| Compound | System | Theory | ⟨d⟩ of the stretching bonds [Å] |
|---|---|---|---|
| low-cristobalite SiO₂(101) (single-silanol coverage: 4.9 nm⁻²) | band of the O-H stretch of weakly hydrogen-bonded OH bonded to Si (the higher in wavenumber of 2 such; 3 modes per cell) at the reacting site before the step Al-O-H* + HfCl4 → Al-O-HfCl3* + HCl (earlier: AlMe3 monomer binds at O-H and loses Me as CH4, then H2O replaces the grafted group's Me with OH, releasing CH4 (twice)), cell area 1.6 nm² | PBEsol | 0.978 |